DFT results

MACE-MPA-0 (machine-learned potential) gives Al3GaO6 (R32) (R32 order with 39% unlike pairs) an energy relative to the ordered R3 structure of 7.847 meV/atom.